DFT results

We ran r²SCAN on Cu₂ZnSiSe₂S₂ (space group Fmm2, orthorhombic) (at 600 K) and found that its grain-interior phonon thermal conductivity parallel to a at 100 nm grain size is 1.6 W/m·K, its intragranular κ_lat along the b axis (grain size 100 nm) is 1.7 W/m·K and its c-axis lattice thermal conductivity of a single 100 nm grain is 1.4 W/m·K.
We ran r2SCAN+rVV10 on LiBaAs (space group P6̄m2, hexagonal) (at 300 K) and found that its grain-interior phonon thermal conductivity parallel to a at 100 nm grain size is 2.7 W/m·K, its intragranular κ_lat along the b axis (grain size 100 nm) is 2.7 W/m·K and its c-axis lattice thermal conductivity of a single 100 nm grain is 3.2 W/m·K.
We ran r²SCAN on Zn₂GaCr₃Se₈ (space group R3̄m, rhombohedral) (at 600 K) and found that its grain-interior phonon thermal conductivity parallel to a at 100 nm grain size is 2.3 W/m·K, its intragranular κ_lat along the b axis (grain size 100 nm) is 2.3 W/m·K and its c-axis lattice thermal conductivity of a single 100 nm grain is 2.2 W/m·K.
When Ca₃SnH₂ (space group Cmcm, orthorhombic) (at 600 K) is calculated with r²SCAN, the grain-interior phonon thermal conductivity parallel to a at 100 nm grain size is 1.0 W/m·K, the intragranular κ_lat along the b axis (grain size 100 nm) is 0.79 W/m·K and the c-axis lattice thermal conductivity of a single 100 nm grain is 1.4 W/m·K.
We ran r2SCAN+rVV10 on Y2Te2S (space group Ibam) (at 300 K) and found that its grain-interior phonon thermal conductivity parallel to a at 100 nm grain size is 1.3 W/m·K, its intragranular κ_lat along the b axis (grain size 100 nm) is 1.6 W/m·K and its c-axis lattice thermal conductivity of a single 100 nm grain is 1.5 W/m·K.
We ran r²SCAN on BaCaTi2O6 (space group Amm2) (at 300 K) and found that its grain-interior phonon thermal conductivity parallel to a at 100 nm grain size is 5.2 W/m·K, its intragranular κ_lat along the b axis (grain size 100 nm) is 4.0 W/m·K and its c-axis lattice thermal conductivity of a single 100 nm grain is 3.2 W/m·K.
When NiFeO(PO₄) (space group Pnma, orthorhombic) (at 300 K) is calculated with r2SCAN+U, the grain-interior phonon thermal conductivity parallel to a at 100 nm grain size is 3.0 W/m·K, the intragranular κ_lat along the b axis (grain size 100 nm) is 4.4 W/m·K and the c-axis lattice thermal conductivity of a single 100 nm grain is 3.1 W/m·K.
When BaMg5Si3 (space group Cmcm) (at 300 K) is calculated with r²SCAN, the grain-interior phonon thermal conductivity parallel to a at 100 nm grain size is 1.9 W/m·K, the intragranular κ_lat along the b axis (grain size 100 nm) is 1.2 W/m·K and the c-axis lattice thermal conductivity of a single 100 nm grain is 1.3 W/m·K.
When BiSe2 (space group C2/m) (at 600 K) is calculated with r2SCAN+rVV10, the grain-interior phonon thermal conductivity parallel to a at 100 nm grain size is 0.48 W/m·K, the intragranular κ_lat along the b axis (grain size 100 nm) is 0.97 W/m·K and the c-axis lattice thermal conductivity of a single 100 nm grain is 0.56 W/m·K.
When Mg₄TeSe₃ (space group R3m, rhombohedral) (at 300 K) is calculated with r2SCAN+rVV10, the grain-interior phonon thermal conductivity parallel to a at 100 nm grain size is 7.7 W/m·K, the intragranular κ_lat along the b axis (grain size 100 nm) is 7.7 W/m·K and the c-axis lattice thermal conductivity of a single 100 nm grain is 3.6 W/m·K.
We ran r2SCAN+rVV10 on Ba5TeSe4 (space group Immm) (at 600 K) and found that its grain-interior phonon thermal conductivity parallel to a at 100 nm grain size is 1.9 W/m·K, its intragranular κ_lat along the b axis (grain size 100 nm) is 1.9 W/m·K and its c-axis lattice thermal conductivity of a single 100 nm grain is 1.5 W/m·K.
When BaErCuS3 (space group Cmcm) (at 300 K) is calculated with r²SCAN, the grain-interior phonon thermal conductivity parallel to a at 100 nm grain size is 3.3 W/m·K, the intragranular κ_lat along the b axis (grain size 100 nm) is 1.3 W/m·K and the c-axis lattice thermal conductivity of a single 100 nm grain is 1.9 W/m·K.
We ran r²SCAN on PrPO₄ (praseodymium phosphate) (space group P2₁/c, monoclinic) (at 600 K) and found that its grain-interior phonon thermal conductivity parallel to a at 100 nm grain size is 2.2 W/m·K, its intragranular κ_lat along the b axis (grain size 100 nm) is 1.7 W/m·K and its c-axis lattice thermal conductivity of a single 100 nm grain is 2.0 W/m·K.
When ZnGaON (space group Pmc2₁, orthorhombic) (at 600 K) is calculated with r²SCAN, the grain-interior phonon thermal conductivity parallel to a at 100 nm grain size is 11 W/m·K, the intragranular κ_lat along the b axis (grain size 100 nm) is 7.2 W/m·K and the c-axis lattice thermal conductivity of a single 100 nm grain is 9.5 W/m·K.
We ran r²SCAN on γ-zinc phosphate (at 300 K) and found that its grain-interior phonon thermal conductivity parallel to a at 100 nm grain size is 1.5 W/m·K, its intragranular κ_lat along the b axis (grain size 100 nm) is 0.91 W/m·K and its c-axis lattice thermal conductivity of a single 100 nm grain is 1.4 W/m·K.
We ran r²SCAN on Sc₃RhO₆ (space group R3̄, rhombohedral) (at 600 K) and found that its grain-interior phonon thermal conductivity parallel to a at 100 nm grain size is 5.7 W/m·K, its intragranular κ_lat along the b axis (grain size 100 nm) is 5.7 W/m·K and its c-axis lattice thermal conductivity of a single 100 nm grain is 5.0 W/m·K.
When Cd₃SeS₂ (space group Fdd2, orthorhombic) (at 300 K) is calculated with r2SCAN+rVV10, the grain-interior phonon thermal conductivity parallel to a at 100 nm grain size is 2.3 W/m·K, the intragranular κ_lat along the b axis (grain size 100 nm) is 2.0 W/m·K and the c-axis lattice thermal conductivity of a single 100 nm grain is 2.3 W/m·K.
When Ca2FeGaO5 (space group Pnma) (at 600 K) is calculated with r2SCAN+U, the grain-interior phonon thermal conductivity parallel to a at 100 nm grain size is 1.9 W/m·K, the intragranular κ_lat along the b axis (grain size 100 nm) is 2.0 W/m·K and the c-axis lattice thermal conductivity of a single 100 nm grain is 2.0 W/m·K.
We ran r²SCAN on CaSnO3 (space group Cmcm) (at 300 K) and found that its grain-interior phonon thermal conductivity parallel to a at 100 nm grain size is 14 W/m·K, its intragranular κ_lat along the b axis (grain size 100 nm) is 4.7 W/m·K and its c-axis lattice thermal conductivity of a single 100 nm grain is 8.2 W/m·K.
We ran r²SCAN on ZnScAlO₄ (space group Imma, orthorhombic) (at 600 K) and found that its grain-interior phonon thermal conductivity parallel to a at 100 nm grain size is 4.9 W/m·K, its intragranular κ_lat along the b axis (grain size 100 nm) is 5.2 W/m·K and its c-axis lattice thermal conductivity of a single 100 nm grain is 4.7 W/m·K.
When Y₂MnScS₆ (space group P2₁/c, monoclinic) (at 300 K) is calculated with r²SCAN, the grain-interior phonon thermal conductivity parallel to a at 100 nm grain size is 1.5 W/m·K, the intragranular κ_lat along the b axis (grain size 100 nm) is 1.7 W/m·K and the c-axis lattice thermal conductivity of a single 100 nm grain is 1.6 W/m·K.
We ran r²SCAN on Zn₂GaTaN₄ (space group Pmn2₁, orthorhombic) (at 600 K) and found that its grain-interior phonon thermal conductivity parallel to a at 100 nm grain size is 9.1 W/m·K, its intragranular κ_lat along the b axis (grain size 100 nm) is 7.6 W/m·K and its c-axis lattice thermal conductivity of a single 100 nm grain is 9.9 W/m·K.
We ran r²SCAN on CuAlGeS₄ (space group I4̄, tetragonal) (at 600 K) and found that its grain-interior phonon thermal conductivity parallel to a at 100 nm grain size is 2.0 W/m·K, its intragranular κ_lat along the b axis (grain size 100 nm) is 2.0 W/m·K and its c-axis lattice thermal conductivity of a single 100 nm grain is 2.8 W/m·K.
When Bi₂Te₃ (bismuth telluride) (space group R3m, rhombohedral) (at 300 K) is calculated with r2SCAN+rVV10, the grain-interior phonon thermal conductivity parallel to a at 100 nm grain size is 1.4 W/m·K, the intragranular κ_lat along the b axis (grain size 100 nm) is 1.4 W/m·K and the c-axis lattice thermal conductivity of a single 100 nm grain is 0.31 W/m·K.
We ran r2SCAN+U on AgMn3O8 (space group C2/m) (at 300 K) and found that its grain-interior phonon thermal conductivity parallel to a at 100 nm grain size is 3.0 W/m·K, its intragranular κ_lat along the b axis (grain size 100 nm) is 4.3 W/m·K and its c-axis lattice thermal conductivity of a single 100 nm grain is 2.5 W/m·K.
We ran r2SCAN+rVV10 on Cs₂AgNbSe₄ (space group Fddd, orthorhombic) (at 300 K) and found that its grain-interior phonon thermal conductivity parallel to a at 100 nm grain size is 0.69 W/m·K, its intragranular κ_lat along the b axis (grain size 100 nm) is 0.30 W/m·K and its c-axis lattice thermal conductivity of a single 100 nm grain is 0.24 W/m·K.
When MgTi₂O₅ (magnesium dititanate) (space group Cmcm, orthorhombic) (at 300 K) is calculated with r²SCAN, the grain-interior phonon thermal conductivity parallel to a at 100 nm grain size is 4.6 W/m·K, the intragranular κ_lat along the b axis (grain size 100 nm) is 2.8 W/m·K and the c-axis lattice thermal conductivity of a single 100 nm grain is 3.3 W/m·K.
When Mg4GeSi (space group R-3m) (at 600 K) is calculated with r²SCAN, the grain-interior phonon thermal conductivity parallel to a at 100 nm grain size is 2.9 W/m·K, the intragranular κ_lat along the b axis (grain size 100 nm) is 2.9 W/m·K and the c-axis lattice thermal conductivity of a single 100 nm grain is 2.5 W/m·K.
We ran r²SCAN on CuTi2O5 (space group C2/c) (at 300 K) and found that its grain-interior phonon thermal conductivity parallel to a at 100 nm grain size is 3.9 W/m·K, its intragranular κ_lat along the b axis (grain size 100 nm) is 3.9 W/m·K and its c-axis lattice thermal conductivity of a single 100 nm grain is 5.5 W/m·K.
When Tl2Ag2US4 (space group C2/m) (at 300 K) is calculated with r²SCAN, the grain-interior phonon thermal conductivity parallel to a at 100 nm grain size is 0.30 W/m·K, the intragranular κ_lat along the b axis (grain size 100 nm) is 0.54 W/m·K and the c-axis lattice thermal conductivity of a single 100 nm grain is 0.38 W/m·K.
We ran r2SCAN+U on CePO4 (space group P6222) (at 300 K) and found that its grain-interior phonon thermal conductivity parallel to a at 100 nm grain size is 2.4 W/m·K, its intragranular κ_lat along the b axis (grain size 100 nm) is 2.4 W/m·K and its c-axis lattice thermal conductivity of a single 100 nm grain is 4.0 W/m·K.
When double perovskite NiMnSc₂O₆ (at 300 K) is calculated with r2SCAN+U, the grain-interior phonon thermal conductivity parallel to a at 100 nm grain size is 3.9 W/m·K, the intragranular κ_lat along the b axis (grain size 100 nm) is 4.0 W/m·K and the c-axis lattice thermal conductivity of a single 100 nm grain is 3.5 W/m·K.